Simulation summary

According to harmonic transition-state theory on optB88-vdW//rev-vdW-DF2, the reaction CHC(C)O* → CC(C)O* + H* on Mo(321) (remark: the same calculation in rev-vdW-DF2 missed its lab check on barriers) has a log10 k_fwd (s⁻¹) at 200 °C of 3.5, a log10 k_fwd (s⁻¹) at 300 °C of 5.2, a log10 k_fwd (s⁻¹) at 400 °C of 6.5 and a 300 °C reverse rate constant per site at unit coverages, log10(k/s⁻¹) of 4.4.

At the harmonic transition-state theory on optB88-vdW//rev-vdW-DF2 level, CH3C(CH2)CH3* dissociation to CH3C(CH2)CH2* + H* over ε-TaN(10-11) with N termination (remark: the same calculation in rev-vdW-DF2 missed its lab check on barriers) shows a log10 k_fwd (s⁻¹) at 200 °C of 7.6, a log10 k_fwd (s⁻¹) at 300 °C of 8.5, a log10 k_fwd (s⁻¹) at 400 °C of 9.2, a 300 °C reverse rate constant per site at unit coverages, log10(k/s⁻¹) of 2.6 and a log10 of the reaction probability per gas-surface collision at 300 °C of 0.0.

According to harmonic transition-state theory on rev-vdW-DF2, breakdown of Ti(NH3)F2 already adsorbed on N/Ti-terminated TiN(100) into TiF2* and NH3* (remark: this method missed its lab check on barriers) has a log10 k_fwd (s⁻¹) at 200 °C of 6.8, a log10 k_fwd (s⁻¹) at 300 °C of 7.8, a log10 k_fwd (s⁻¹) at 400 °C of 8.5 and a 300 °C reverse rate constant per site at unit coverages, log10(k/s⁻¹) of 9.4.

According to harmonic transition-state theory on optB88-vdW//rev-vdW-DF2, ZnF_ads → Zn_ads + F_ads on the (111) surface of iridium (remark: the same calculation in rev-vdW-DF2 missed its lab check on barriers) has a log10 k_fwd (s⁻¹) at 200 °C of 3.1, a log10 k_fwd (s⁻¹) at 300 °C of 4.6, a log10 k_fwd (s⁻¹) at 400 °C of 5.6 and a 300 °C reverse rate constant per site at unit coverages, log10(k/s⁻¹) of 11.9.

At the harmonic transition-state theory on r²SCAN+rVV10//rev-vdW-DF2 level, SiI2(ads) → SiI(ads) + I(ads) on NiSi(010) (Ni/Si termination, b < a < c) (remark: the same calculation in rev-vdW-DF2 missed its lab check on barriers) shows a log10 k_fwd (s⁻¹) at 200 °C of 9.8, a log10 k_fwd (s⁻¹) at 300 °C of 10.3, a log10 k_fwd (s⁻¹) at 400 °C of 10.7, a 300 °C reverse rate constant per site at unit coverages, log10(k/s⁻¹) of 7.8 and a log10 of the reaction probability per gas-surface collision at 300 °C of 0.0.

At the harmonic transition-state theory on r²SCAN+rVV10//rev-vdW-DF2 level, SiHI2* → SiHI* + I* on the Mo/Si-terminated (110) surface of tetragonal MoSi2 (remark: the same calculation in rev-vdW-DF2 missed its lab check on barriers) shows a log10 k_fwd (s⁻¹) at 200 °C of 10.3, a log10 k_fwd (s⁻¹) at 300 °C of 10.7, a log10 k_fwd (s⁻¹) at 400 °C of 11.1 and a 300 °C reverse rate constant per site at unit coverages, log10(k/s⁻¹) of 11.3.

At the harmonic transition-state theory on rev-vdW-DF2 level, the dissociation of adsorbed CHNH2 to adsorbed NH2 and CH on Si-terminated HfSi(210) (lattice constants b < c < a) (remark: this method missed its lab check on barriers) shows a log10 k_fwd (s⁻¹) at 200 °C of 4.6, a log10 k_fwd (s⁻¹) at 300 °C of 6.2, a log10 k_fwd (s⁻¹) at 400 °C of 7.4 and a 300 °C reverse rate constant per site at unit coverages, log10(k/s⁻¹) of 2.6.

According to harmonic transition-state theory on optB88-vdW//rev-vdW-DF2, the reaction Rh(cyclo[CCHCHCHCH])(CO)2* → Rh(CO)2* + cyclo[CCHCHCHCH]* on Si-terminated MnP-type RhSi(011) (axes b < a < c) (remark: the same calculation in rev-vdW-DF2 missed its lab check on barriers) has a log10 k_fwd (s⁻¹) at 200 °C of 7.0, a log10 k_fwd (s⁻¹) at 300 °C of 8.1, a log10 k_fwd (s⁻¹) at 400 °C of 8.8 and a 300 °C reverse rate constant per site at unit coverages, log10(k/s⁻¹) of 4.0.